DFT results

a Ga vacancy near the interface of Al2SiO5 on GaN(0001), 3.5 Å into the GaN from interface 1, the Ga face, (0001), of GaN against Al2SiO5, at a site bonded to 4 N | HISS (remark: one site in one model; the defect moves or rebonds away from this site; includes a wider rearrangement of the stack; not converged with the cell's size; an unsure charge correction; the same calculation in HSE06 missed its lab check) | effective correlation energy U for defect charge q = +3: 0.64 eV
N_O point defect close to the interface of amorphous HfO2 on amorphous InGa3Zn2O8, 6.4 Å into the amorphous InGa3Zn2O8 from interface 1, at a site bonded to 2 Ga + 1 In | HSE (remark: one site in one model; this method missed its lab check) | effective correlation energy U for defect charge q = 0: 0.13 eV
oxygen interstitial defect in a-In-Ga-O, In/Ga = 1/5, at a site where it rests at charge 0 as a peroxide ion, with O bonded to Ga at 1.97 Å, Ga at 2.01 Å, and O bonded to Ga at 1.92 Å, Ga at 2.02 Å | HSE (remark: a learned potential made the glass; not checked against measurements, and a related check on crystals missed; a single hole may be bound too weakly; one site in one model; includes a lasting rearrangement of the glass; a lower form of another sort isn't counted) | effective U of the defect: -1.77 eV
Al substituting for Si near the Si3N4/Al0.25Ga0.75N interfaces on both polar faces, 1.7 Å into the amorphous Si3N4 from interface 1, the metal face, (0001), of Al0.25Ga0.75N against Si3N4, at a site bonded to 4 N | TASK (remark: one site in one model; involves a charge at which the stack's own anions bond to each other; the same calculation in HSE06 missed its lab check) | effective correlation energy U for defect charge q = 0: 0.80 eV
near-interface hydrogen interstitial in a-Al2O3/bixbyite-In2O3(001), 0.9 Å into the bixbyite In2O3 from interface 1, bonded to 1 O at charge +1, bonded to 1 Al + 1 In at charge -1 | HSE (remark: one site in one model; includes a wider rearrangement of the stack; its depth differs with its charge; this method missed its lab check) | effective correlation energy U for defect charge q = 0: -4.44 eV
vacancy on the Si site near the SiO2-on-4H-SiC(1-100) interface, 1.0 Å into the 4H-SiC from interface 1, at a site bonded to 3 C + 1 O | r²SCAN (remark: one site in one model; the defect moves or rebonds away from this site; includes a wider rearrangement of the stack; its rebonding leaves an atom further out short of a bond; not converged with the cell's size; the same calculation in HSE06 missed its lab check) | effective correlation energy U for defect charge q = -1: 1.57 eV | effective correlation energy U for defect charge q = -2: -0.17 eV
interstitial O atom close to the interface between Al2O3 and 4H-SiC(0001), 5.0 Å into the 4H-SiC from interface 2, the C face, (000-1), of 4H-SiC against Al2O3, bonded to 1 C + 2 Si at charge +2, bonded to 3 Si at charge -2 | HSE (remark: one site in one model; involves a charge that breaks a bond of the interface's own; this method missed its lab check) | effective correlation energy U for defect charge q = 0: 2.41 eV | effective correlation energy U for defect charge q = -1: 0.43 eV
N on O's site near the interface of amorphous Al2O3 on amorphous InGa3Zn2O8, 0.7 Å into the amorphous Al2O3 from interface 1, at a site bonded to 3 Al | HSE (remark: one site in one model; a lower electronic state wasn't relaxed; includes a wider rearrangement of the stack; not converged with the cell's size; its depth differs with its charge; this method missed its lab check) | effective correlation energy U for defect charge q = +2: 0.31 eV